DFT results

formula & symmetry & system & functional & remark & result \\
\hline
GaN & - & Ge(Ga)–O(N), charge 0, Cs symmetry, local vibrational mode: the only one, in a phonon gap & DFT-r2SCAN & its lab check passed, but had no case like this & isotope shift of the harmonic wavenumber (¹⁸O in place of ¹⁶O at the defect's O) -3.2 cm-1 \\
GaAs & - & As(Ga)–O(As), charge -1, Cs symmetry, local vibrational mode: the 2nd highest of 2 & DFT-r2SCAN & may depend on the cell's size and k-points & isotope shift of the harmonic wavenumber (¹⁸O in place of ¹⁶O at the defect's O) -12.1 cm-1 \\
β-Ga2O3 & C2/m & interstitial C, charge +4, Cs symmetry, local vibrational mode: the 2nd highest of 4 found about its light atoms & DFT-r2SCAN & its lab check passed, but had no case like this; further local modes may be missing & isotope shift of the harmonic wavenumber (¹³C in place of ¹²C at the defect's C) -38.6 cm-1 \\
diamond cubic Si & Fd-3m & Pd on Si's site next to interstitial H, charge +1, Cs symmetry, local vibrational mode: the 2nd highest of 2, mainly a stretch of Si-H & DFT-r2SCAN & less sure, as it changed much in a smaller cell & isotope shift of the harmonic wavenumber (D in place of the defect's H) -375.4 cm-1; harmonic H/D wavenumber ratio (D in place of the defect's H) 1.385; isotope shift of the harmonic wavenumber (³⁰Si in place of ²⁸Si at a Si 1.63 Å from the defect's H) -1.7 cm-1 \\
β-Si3N4 & - & Mg(Si)–H(i), charge 0, Cs symmetry, local vibrational mode: the highest of 3 found about its light atoms, mainly a stretch of N-H & DFT-r2SCAN & - & isotope shift of the harmonic wavenumber (D in place of the defect's H) -893.2 cm-1; harmonic H/D wavenumber ratio (D in place of the defect's H) 1.371; isotope shift of the harmonic wavenumber (¹⁵N in place of ¹⁴N at an N 1.03 Å from the defect's H) -6.9 cm-1 \\
monoclinic ZrO2 & - & Al(Zr)–H(i), charge -2, C1 symmetry, local vibrational mode: the 2nd highest of 3 & DFT-r2SCAN & - & isotope shift of the harmonic wavenumber (D in place of the defect's H) -373.1 cm-1; harmonic H/D wavenumber ratio (D in place of the defect's H) 1.386; isotope shift of the harmonic wavenumber (¹⁸O in place of ¹⁶O at an O 1.88 Å from the defect's Al) -1.7 cm-1 \\
AlN & - & B(Al)–Be(Al), charge -1, C1 symmetry, local vibrational mode: the only one, in a phonon gap & DFT-r2SCAN & its lab check passed, but had no case like this & isotope shift of the harmonic wavenumber (¹⁰B in place of ¹¹B at the defect's B) 3.0 cm-1 \\
ZnGaInO4 & P2/m & Al(Ga)–V(O), Ga and Zn ordered in rows, charge +2, C1 symmetry, local vibrational mode: the highest of 4, mainly a stretch of O-Al & DFT-r2SCAN & its lab check passed, but had no case like this; the structure may be metastable in r2SCAN & isotope shift of the harmonic wavenumber (¹⁸O in place of ¹⁶O at an O 1.73 Å from the defect's Al) -24.3 cm-1 \\
ZrHfO4 & Pc & H(i)–O(i), polar orthorhombic phase, Hf and Zr in alternate (001) planes, charge -3, C1 symmetry, local vibrational mode: the 3rd highest of 4 & DFT-r2SCAN & - & isotope shift of the harmonic wavenumber (¹⁸O in place of ¹⁶O at the defect's O) -1.6 cm-1 \\
low quartz (SiO2) & - & C(Si)–Sn(Si), charge 0, C1 symmetry, local vibrational mode: the 3rd highest of 5, in a phonon gap & DFT-r2SCAN & its lab check passed, but had no case like this; the structure may be metastable in r2SCAN & isotope shift of the harmonic wavenumber (¹³C in place of ¹²C at the defect's C) -19.0 cm-1; isotope shift of the harmonic wavenumber (¹⁸O in place of ¹⁶O at an O 1.41 Å from the defect's C) -8.1 cm-1 \\
zinc-blende SiGe & F-43m & interstitial F next to interstitial H, an ordered alloy, charge 0, C3v symmetry, local vibrational mode: the highest of 5, mainly a stretch of Ge-H & DFT-r2SCAN & rough, as the stretch pulls hard on its neighbours & isotope shift of the harmonic wavenumber (D in place of the defect's H) -576.3 cm-1; harmonic H/D wavenumber ratio (D in place of the defect's H) 1.409 \\
alpha-Al2O3 & R-3c & C(O)–N(O), charge -1, C1 symmetry, local vibrational mode: the only one & DFT-r2SCAN & its lab check passed, but had no case like this & isotope shift of the harmonic wavenumber (¹³C in place of ¹²C at the defect's C) -28.8 cm-1; isotope shift of the harmonic wavenumber (¹⁵N in place of ¹⁴N at the defect's N) -0.6 cm-1 \\